MgS (F-43m)
functional: DFT (r2SCAN)
calculated density: 2.06 g/cc
energy relative to the most stable decomposition products: 31 meV atom⁻¹
E_coh: 3.98 eV per atom
experiment: MgS (Fm-3m): density 2.68 g/cm³ (pycnometry), cohesive energy 739 kJ/mol (heats of formation)

Dy3Ni7Be2 (R-3m)
functional: DFT (r2SCAN)
remark: 4f levels left out
computed band-gap energy: 0.00 eV